Calculated properties

At the RPBE on rescaled r²SCAN geometries level, one nitrogen atom introduced into the amorphous Ta50C25N25 structure (one cell, highest-energy saddle of the lowest-barrier percolating path, nearby atoms: C 1.48 Å, Ta 2.06 Å, Ta 2.06 Å, Ta 2.09 Å, ZPE omitted) (remark: not checked against measurements; a cell of the glass isn't fully settled; the settled glass's own saddles weren't calculated, which makes the barrier unsure; a most stable site has a host atom moved to another place, and a lower one may have been missed; exchange with the host's own atoms wasn't searched, and may be easier; for H in metallic glasses such barriers are mostly above the measured ones; a learned potential made the glass) shows an activation energy of diffusion of 3.25 eV. At the r²SCAN level, an extra Ar atom in amorphous TiSi (in one cell, at the highest saddle of the easiest endless path, with nearby atoms Ti 2.28, Ti 2.30, Ti 2.79 Å away, without zero-point energy) (remark: not checked against measurements; a site's energy may be too low, if the glass itself settled; a most stable site has a host atom moved to another place, and a lower one may have been missed; for H in metallic glasses such barriers are mostly above the measured ones; a learned potential made the glass) shows an activation energy of diffusion of 3.14 eV. According to RPBE on rescaled r²SCAN geometries, one chlorine atom introduced into the amorphous Ru70Ta30 structure (mean over sampled cells, zero-point vibrations neglected) (remark: not checked against measurements; a most stable site has a host atom moved to another place, and a lower one may have been missed; an unconverged hop may be higher; for H in metallic glasses such barriers are mostly above the measured ones; a learned potential made the glass) has an activation energy of diffusion of 1.84 eV. According to r²SCAN, one bromine atom introduced into the amorphous Ru50Ta50 structure (in one cell, at the highest saddle of the easiest endless path, with nearby atoms Ru 2.33, Ta 2.39, Ta 2.50, Ru 2.61, Ru 2.71, Ta 2.74, Ta 2.77, Ta 2.85 Å away, without zero-point energy) (remark: not checked against measurements; a most stable site has a host atom moved to another place, and a lower one may have been missed; the chain of hops may not join up in DFT; for H in metallic glasses such barriers are mostly above the measured ones; a learned potential made the glass) has an activation energy of diffusion of 2.59 eV. According to r²SCAN, one fluorine atom introduced into the amorphous Ti47N33O20 structure (without zero-point correction, top of the lowest-barrier long-range migration path in one cell, titanium neighbors at 1.93, 1.98 and 2.41 Å) (remark: not checked against measurements; a site's energy may be too low, if the glass itself settled; a most stable site has a host atom moved to another place, and a lower one may have been missed; for H in metallic glasses such barriers are mostly above the measured ones; a learned potential made the glass) has an activation energy of diffusion of 2.43 eV. At the r²SCAN level, one oxygen atom introduced into the amorphous Ru50Zr50 structure (mean over sampled cells, zero-point vibrations neglected) (remark: not checked against measurements; a most stable site has a host atom moved to another place, and a lower one may have been missed; for H in metallic glasses such barriers are mostly above the measured ones; a learned potential made the glass) shows an activation energy of diffusion of 2.11 eV. At the RPBE on rescaled r²SCAN geometries level, one chlorine atom introduced into the amorphous Ta50C25N25 structure (in one cell, at the highest saddle of the easiest endless path, with nearby atoms Ta 2.29, Ta 2.32, C 2.40, Ta 2.41, C 2.54, C 2.59, N 2.59, C 2.62 Å away, without zero-point energy) (remark: not checked against measurements; a site's energy may be too low, if the glass itself settled; a most stable site has a host atom moved to another place, and a lower one may have been missed; for H in metallic glasses such barriers are mostly above the measured ones; a learned potential made the glass) shows an activation energy of diffusion of 4.24 eV.